- ZrCl3 (P63/mcm), -2.4% biaxial strain in the (10-10) plane: LDA energy relative to the unstrained cell 6.502 meV/atom, mean in-plane stress, positive in tension -2.098 GPa
- Al1 As1 In1 P1 (#25), -3% (001) biaxial strain: PET-MAD-S 1.6 (machine-learned potential) energy relative to the unstrained cell 14.00 meV/atom, mean in-plane stress, positive in tension -3.163 GPa
- S4 V1 W1, sheet, biaxial strain ε_∥ = +2.4%: SevenNet-0 (machine-learned potential) energy relative to the unstrained cell 14.86 meV/atom, mean in-plane stress, positive in tension 3.224 N/m
- Hf4 S10 Zr1, sheet, in-plane uniaxial ε = +3%, ⊥ shortest lattice translation: LDA energy relative to the unstrained cell 7.899 meV/atom, uniaxial stress, positive in tension 2.352 N/m
- HfSeS (P-3m1), -1.5% biaxial strain in the (0001) plane: PET-OMat-S+D3(BJ) (machine-learned potential) energy relative to the unstrained cell 4.705 meV/atom, mean in-plane stress, positive in tension -2.277 GPa
- tetragonal SrZrO3, [110] axis strained uniaxially by -3%: r²SCAN energy relative to the unstrained cell 10.36 meV/atom, uniaxial stress, positive in tension -8.081 GPa
- C3 Hf1 Ti2 (#12), [100] axis strained uniaxially by +2%: PET-MAD-S 1.6 (machine-learned potential) energy relative to the unstrained cell 5.386 meV/atom, uniaxial stress, positive in tension 7.926 GPa
- Cd8SSe4Te3 (P3m1), -0.5% biaxial strain in the (0001) plane: Stillinger-Weber (force field) energy relative to the unstrained cell 0.432 meV/atom, mean in-plane stress, positive in tension -0.478 GPa
- layered perovskite Sr2TiO4, (110) biaxial strain, ε_∥ = +2%, ε_⊥ = 0: GGA-PBE energy relative to the unstrained cell 9.285 meV/atom, mean in-plane stress, positive in tension 5.344 GPa
- F5 Fe4 O3 (#38), [010] axis strained uniaxially by -1.5%: SevenNet-l3i5 (machine-learned potential) energy relative to the unstrained cell 1.098 meV/atom, uniaxial stress, positive in tension -2.010 GPa
- Cu5 Ni1 Sn2 (#25), [010] axis strained uniaxially by -1.6%: SevenNet-0 (machine-learned potential) energy relative to the unstrained cell 0.952 meV/atom, uniaxial stress, positive in tension -1.401 GPa
- Ca2Ge (Fm-3m), +3% biaxial strain in the (001) plane: GGA-PBE energy relative to the unstrained cell 14.23 meV/atom, mean in-plane stress, positive in tension 2.406 GPa
- As3 Ga7 P4 (#146), +0.5% (0001) biaxial strain: GFN1-xTB (tight binding) energy relative to the unstrained cell 0.453 meV/atom, mean in-plane stress, positive in tension 0.638 GPa
- 3R-MoS2, +2.25% (0001) biaxial strain: GFN1-xTB (tight binding) (remark: doubtful: it relaxed to a cell whose proportions differ from the given one's by over 8%) energy relative to the unstrained cell 10.34 meV/atom, mean in-plane stress, positive in tension 3.989 GPa
- high cristobalite (SiO2), +1% (110) biaxial strain: PET-OMAD-S+D3(BJ) (machine-learned potential) energy relative to the unstrained cell 2.616 meV/atom, mean in-plane stress, positive in tension 2.449 GPa
- delafossite CuRhO2 (#166), +0.75% shear, axes [0001] and [1-100]: GGA-PBEsol energy relative to the unstrained cell 0.055 meV/atom, shear stress 0.202 GPa